First-principles data

Within r2SCAN+rVV10, TaCo₂Si₂ (No. 139) is found to have a net moment of 0.0 μB per atom.
Within rev-vdW-DF2, PbO (lead monoxide) (No. 129) is found to have a net moment of 0.0 μB per atom.
Within r2SCAN+D4, Cu₂IBr (No. 156) is found to have a density-of-states mass of the electrons of 0.29 mₑ, an electrons' least distance to the next band, among the states near their edge of 2.22 eV, an electron mass in the lightest direction of 0.23 mₑ, an electron mass in the heaviest direction of 0.34 mₑ, an electrons' distance to the next band at their edge of 2.31 eV and a density-of-states mass of the holes of 4.31 mₑ.
VO(OH) (Pc) was studied in r2SCAN+D4, where its net moment equals 0.5 μB per atom.
Within r²SCAN, Cu₂ZnZrTe₄ (No. 111) is found to have a volume of 28 Å³ per atom.
CsAuF₄ (cesium tetrafluoroaurate) (No. 119) was studied in HSE, where its computed least direct gap equals 4.96 eV.
Ca₂VN₃ (No. 36) was studied in r2SCAN+rVV10, where its energy of formation equals -1.4 eV per atom.
Within HSE, SrGa2GeO6 (C2/m) is found to have a computed least direct gap of 5.48 eV, a density of 5.07 g/cm³ and an energy above competing phases of 58 meV/atom.
Within r2SCAN+rVV10, Li₃Ca₂Cl₇ (No. 2) is found to have a density of 2.14 g/cm³, an energy above competing phases of 49 meV/atom and a cohesive energy of 3.96 eV/atom.
Within r2SCAN+rVV10, CaGaSi (No. 187) is found to have a density of 3.58 g/cm³, a cohesive energy of 3.89 eV/atom and a states at Fermi level of 0.35 per eV per atom.
Sr₄Ti₅P₂O₉ (No. 123) was studied in r²SCAN, where its volume equals 14 Å³ per atom.
Within GGA-PBEsol, CsKLa₂O₄ (No. 6) is found to have a volume of 20 Å³ per atom.